Computed values

transition-state theory on optB88-vdW//r²SCAN+rVV10 run on aminated monoclinic HfO2(001), with 3.8 bridging NH2 and 3.8 bridging OH per nm², reaction N-H* + HfCl4 → N-HfCl3* + HCl at a full inhibitor layer of butanethiol (bound by BuSH + NH2* → C4H9S* + NH3; 3.8 per nm²), less one molecule per cell,, 1.06 nm² cell, gas at 10 Pa (remark: not checked against measurements; an unconfirmed saddle; the slab has a lower form; with estimated vibrations) finished: log10 of the rate constant from the adsorbed state in s⁻¹ at 250 °C = -7.2
transition-state theory on optB88-vdW//r²SCAN+rVV10 run on W (110), bare, reaction MoO2Cl2 → MoO2Cl2* (between the inhibitors) at a full inhibitor layer of butanethiol (bound by BuSH → C4H9S* + ½ H2; 6.1 per nm²), less one molecule per cell,, at a gas pressure of 10 Pa, in a 1.48 nm² simulation cell (remark: not checked against measurements; from a constrained structure, not a true saddle; the adsorbed precursor is ionized, so this holds only at about one per cell; the inhibitors move aside, over an unknown barrier; the reference layer relaxed to a lower form; the top may be a constrained point on the way into the layer; with estimated vibrations) finished: log10 of the net turnover frequency in s⁻¹ at 250 °C, neglecting competing reactions = 4.2, log10 of the net turnover frequency in s⁻¹ at 400 °C, neglecting competing reactions = 3.9, log10 of the net turnover frequency in s⁻¹ at 550 °C, neglecting competing reactions = 3.4
transition-state theory on optB88-vdW//r²SCAN+rVV10 run on bare TiN(100), (ethylcyclopentadienyl)(pyrrolyl)ruthenium adsorbed on a full inhibitor layer of butanethiol (bound by BuSH → C4H9S* + ½ H2; 5.6 per nm²), 1.78 nm² cell (remark: not checked against measurements; its electronic state is in doubt; the reference layer relaxed to a lower form; with estimated vibrations) finished: lg(k_des/s⁻¹), molecular desorption, T = 150 °C = 12.2
transition-state theory on optB88-vdW//r²SCAN+rVV10 run on amorphous SiO2 with 4.1 OH per nm², H2 adsorbed on a full inhibitor layer of butanoic acid (bound by nPrCOOH + OH* → C4H7O2* + H2O; 3.4 per nm²), 1.45 nm² cell (remark: r2SCAN+rVV10 missed its lab check on layers' densities and losses; one patch of a glass that a learned potential made; the slab has a lower form) finished: activation energy for molecular desorption from the Arrhenius equation at 250 °C = 0.08 eV, lg(k_des/s⁻¹), molecular desorption, T = 150 °C = 11.8, lg(k_des/s⁻¹), molecular desorption, T = 250 °C = 12.0, lg(k_des/s⁻¹), molecular desorption, T = 350 °C = 12.1, lg(k_des/s⁻¹), molecular desorption, T = 450 °C = 12.2
transition-state theory on r²SCAN+rVV10 run on Ru (0001), bare, reaction C2H5S2* → C2H4 + HS* + S* at a full inhibitor layer of 1,2-ethanedithiol (bound by ethanedithiol → C2H5S2* + ½ H2; 3.2 per nm²), cell footprint 1.57 nm² (remark: this method missed its lab check on layers' densities and losses; faster ways of decomposing weren't searched; other bonds change too; the product can fall back, so it assumes a further step that takes 1 s; the products may lie far above their lowest places; with estimated vibrations) finished: log10 of the net turnover frequency in s⁻¹ at 150 °C, neglecting competing reactions = 10.9, log10 of the net turnover frequency in s⁻¹ at 250 °C, neglecting competing reactions = 11.4, log10 of the net turnover frequency in s⁻¹ at 350 °C, neglecting competing reactions = 11.5, log10 of the net turnover frequency in s⁻¹ at 450 °C, neglecting competing reactions = 10.2
r²SCAN+rVV10 run on bare Cu(111), reaction C8H18O3P* → C8H17* + HO3P* at a full inhibitor layer of octylphosphonic acid (bound by OctPO3H2 → PC8H18O3* + ½ H2; 5.4 per nm²), 1.48 nm² cell (remark: this method missed its lab check on layers' densities and losses; a higher saddle may lie on the way; a surface atom is also pulled from its site; an unconfirmed saddle; other bonds change too) finished: activation energy Ea = 2.75 eV